CH4 (C2/c), P = 8 GPa | DFT (LDA) | volume: 5.2 Å³ per atom
CdZn3O4 (R3m) | DFT-PBEsol | volume: 12.7 Å³ per atom
VRhZn (P4/nmm), -3% biaxial strain in the (001) plane | r²SCAN+D3(BJ)-ATM | volume: 13.0 Å³ per atom
Mg2Zn3Te5 (I-4m2) | DFT (r2SCAN) | volume: 30.6 Å³ per atom
YTeI (Pmmn) | SCAN+rVV10 | volume: 38.4 Å³ per atom
SnSi3 (Imm2), uniaxial [001] strain of -0.8% | mBEEF | volume: 23.0 Å³ per atom
Zr2Ru (P-3m1) | DFT (r2SCAN) | volume: 18.8 Å³ per atom
CaZnGe (P63/mmc) | HISS | volume: 21.9 Å³ per atom
SnGe5Si2 (Cmm2) | hybrid DFT (HSE06) | volume: 23.5 Å³ per atom
Ca2CdIBr5 (Cm), -1.2% uniaxial strain along [010] | HSE06+D3(BJ) | volume: 31.1 Å³ per atom
LiTaIrAl (F-43m) | MACE-MPA-0 (machine-learned potential) | volume: 14.5 Å³ per atom
CdZnS2 (P-4m2), +0.8% uniaxial strain along [001] | DFT-PBEsol | volume: 21.9 Å³ per atom
LuAsTe (P4/nmm) | DFT-PBEsol | volume: 23.0 Å³ per atom
Sc2RuPt (P4/mmm) | DFT-PBEsol | volume: 16.5 Å³ per atom
MgCd2ZnSO3 (Pm), uniaxial [010] strain of +0.8% | SevenNet-0 (machine-learned potential) | volume: 16.5 Å³ per atom
YIrP2 (I-4m2) | PET-OMat-S (machine-learned potential) | volume: 18.4 Å³ per atom